DFT results

[DFT (r2SCAN)] TlRb₃F₄ (Pm3̄m): density = 5.04 g/cm³, energy above the lowest-energy combination of other phases = 11 meV per atom, E_coh = 3.59 eV per atom
[DFT (r2SCAN)] CoGe (P6/mmm): density = 8.11 g/cm³, energy above the lowest-energy combination of other phases = 42 meV per atom, E_coh = 4.37 eV per atom, Fermi-level density of states = 0.33 per eV per atom; vs experiment: CoGe (Ni3Sn4 type, C2/m): density 8.24 g/cm³ (pycnometric)
[DFT (r2SCAN)] Al₁₁Co₇ (R3̄m): density = 4.80 g/cm³, energy above the lowest-energy combination of other phases = 154 meV per atom, E_coh = 4.35 eV per atom, Fermi-level density of states = 0.64 per eV per atom
[DFT (r2SCAN)] WTi₁₉Li₉Na₂B₄₈ (P6mm): density = 3.57 g/cm³, energy above the lowest-energy combination of other phases = 2 meV per atom, E_coh = 6.06 eV per atom, Fermi-level density of states = 0.13 per eV per atom
[r2SCAN+rVV10] ScCs₃Br₆ (R3̄c): density = 3.71 g/cm³, energy above the lowest-energy combination of other phases = 24 meV per atom, E_coh = 3.59 eV per atom
[DFT (PBEsol)] Cd₂Nd₂Ba₂H (I4̄): density = 6.10 g/cm³, energy above the lowest-energy combination of other phases = 51 meV per atom, Fermi-level density of states = 0.88 per eV per atom
[DFT (r2SCAN)] Fe2Ni3Al (P4/mmm): density = 7.62 g/cm³, energy above the lowest-energy combination of other phases = 50 meV per atom, E_coh = 4.72 eV per atom, Fermi-level density of states = 0.45 per eV per atom
[DFT (r2SCAN)] Mg₉S₈Cl₁₄ (P1̄): density = 1.99 g/cm³, energy above the lowest-energy combination of other phases = 70 meV per atom, E_coh = 3.46 eV per atom
[DFT (r2SCAN)] Al₄SmC₃N (P3̄m1): density = 4.63 g/cm³, energy above the lowest-energy combination of other phases = 63 meV per atom
[DFT (r2SCAN)] Pt₆Ir₂Mo (P3̄1m): density = 20.28 g/cm³, energy above the lowest-energy combination of other phases = 68 meV per atom, E_coh = 6.11 eV per atom, Fermi-level density of states = 1.09 per eV per atom
[DFT (r2SCAN)] MoMgBiLiO₆ (Pnma): density = 5.15 g/cm³, energy above the lowest-energy combination of other phases = 29 meV per atom, E_coh = 4.99 eV per atom
[r2SCAN+rVV10] Rb2Ge2S5 (C2/c): density = 3.09 g/cm³, energy above the lowest-energy combination of other phases = -39 meV per atom, E_coh = 3.72 eV per atom; vs experiment: Rb2Ge2S5 (monoclinic): density 3.11 g/cm³ (calculated from lattice parameters, X-ray)
[r2SCAN+rVV10] In₆Pd₄IrLi₅ (F4̄3m): density = 8.45 g/cm³, energy above the lowest-energy combination of other phases = 27 meV per atom, E_coh = 3.58 eV per atom, Fermi-level density of states = 0.35 per eV per atom
[r2SCAN+rVV10] In₂RbTe₄ (Cmce): density = 5.27 g/cm³, energy above the lowest-energy combination of other phases = 47 meV per atom, E_coh = 2.92 eV per atom
[DFT (r2SCAN)] V₃Hf₂Si (P6₃/mmc): density = 9.07 g/cm³, energy above the lowest-energy combination of other phases = 57 meV per atom, E_coh = 5.57 eV per atom, Fermi-level density of states = 0.59 per eV per atom
[DFT (r2SCAN)] Bi₂Ga₂Rh₄Na (P4/mmm): density = 9.42 g/cm³, energy above the lowest-energy combination of other phases = 30 meV per atom, E_coh = 4.12 eV per atom, Fermi-level density of states = 0.30 per eV per atom
[DFT (r2SCAN)] KCu6AlAs2 (R-3m): density = 6.14 g/cm³, E_coh = 3.58 eV per atom, Fermi-level density of states = 0.207 per eV per atom
[DFT (r2SCAN)] Al₁₈Zn₂Hf₃Mg (Pmm2): density = 4.95 g/cm³, energy above the lowest-energy combination of other phases = 39 meV per atom, E_coh = 3.88 eV per atom, Fermi-level density of states = 0.30 per eV per atom
[r2SCAN+U+rVV10] MnTe₂O₇ (P3̄): density = 4.97 g/cm³, energy above the lowest-energy combination of other phases = 244 meV per atom
[r2SCAN+rVV10] CsMgScSe2S (Cmcm): density = 3.94 g/cm³, energy above the lowest-energy combination of other phases = 27 meV per atom, E_coh = 4.33 eV per atom
[DFT (r2SCAN)] PtCa₄O₆ (R3̄c): density = 5.34 g/cm³, energy above the lowest-energy combination of other phases = 5 meV per atom, E_coh = 5.40 eV per atom
[r2SCAN+U] SnPbBaF₆ (P4/nmm): density = 6.14 g/cm³, energy above the lowest-energy combination of other phases = 3 meV per atom
[DFT (r2SCAN)] MnFeAl3Si (Amm2): density = 5.00 g/cm³, energy above the lowest-energy combination of other phases = 45 meV per atom, E_coh = 4.13 eV per atom
[DFT (r2SCAN)] In₂MgN₂ (R3̄m): density = 6.43 g/cm³, energy above the lowest-energy combination of other phases = 12 meV per atom, E_coh = 3.57 eV per atom
[DFT (r2SCAN)] CrSiTeO₈ (C222₁): density = 3.20 g/cm³, energy above the lowest-energy combination of other phases = 30 meV per atom, E_coh = 4.76 eV per atom
[DFT (r2SCAN)] W₈SnSr₁₅O₄₀ (P1): density = 6.58 g/cm³, energy above the lowest-energy combination of other phases = 30 meV per atom, E_coh = 6.13 eV per atom
[DFT (r2SCAN)] Pd₄CsSe₂Cl₄ (I4̄m2): density = 4.14 g/cm³, energy above the lowest-energy combination of other phases = 109 meV per atom, E_coh = 3.23 eV per atom, Fermi-level density of states = 0.30 per eV per atom
[DFT (r2SCAN)] Ba4ZrS6 (R-3c): density = 4.35 g/cm³, energy above the lowest-energy combination of other phases = -21 meV per atom, E_coh = 5.19 eV per atom
[r2SCAN+rVV10] AlCdNaS₃ (Cc): density = 3.04 g/cm³, energy above the lowest-energy combination of other phases = 27 meV per atom, E_coh = 3.75 eV per atom
[r2SCAN+rVV10] Mg₃SeS₂ (Immm): density = 3.26 g/cm³, energy above the lowest-energy combination of other phases = 12 meV per atom, E_coh = 3.99 eV per atom
[DFT (r2SCAN)] GaCo₄Ti₃ (R3̄m): density = 7.28 g/cm³, energy above the lowest-energy combination of other phases = -5 meV per atom, E_coh = 4.94 eV per atom, Fermi-level density of states = 0.28 per eV per atom
[DFT (r2SCAN)] Al₁₅Ga₁₆Si₂As₃₁ (P1): density = 4.45 g/cm³, energy above the lowest-energy combination of other phases = 17 meV per atom, E_coh = 3.59 eV per atom